Calculated properties

baddeleyite-type HfO2, (Nb_Hf + Lu_Hf) complex, charge +1, spin 1/2, about C1 symmetry, nucleus: O with 3 Hf at 2.03 to 2.16 Å, 2.74 Å from the atom with the most spin by hybrid DFT (HSE06) => net p spin on the atom (in its PAW sphere) 0.055 electrons
AlN, (Hf_Al + C_N) complex, charge -1, spin 1/2, about Cs symmetry, nucleus: N with 4 Al at 1.85 to 1.91 Å, 3.6 Å from the atom with the most spin by hybrid DFT (HSE06) => net p spin on the atom (in its PAW sphere) 0.030 electrons
wurtzite GaN (P63mc), Ag on Ga's site, charge -1, spin 1/2, about C3v symmetry, nucleus: N with 3 Ga at 1.88 to 1.90 Å and 1 Ag at 2.20 Å, 3.53 Å from the atom with the most spin, mean of 3 alike by hybrid DFT (HSE06) => net p spin on the atom (in its PAW sphere) 0.043 electrons
monoclinic ZrO2 (P21/c), Ti on Zr's site next to interstitial O, charge +1, spin 1/2, about C1 symmetry, nucleus: O with 1 O at 1.35 Å, 1 Ti at 2.11 Å and 2 Zr at 2.37 to 2.42 Å, 1.35 Å from the atom with the most spin by hybrid DFT (HSE06) => net p spin on the atom (in its PAW sphere) 0.202 electrons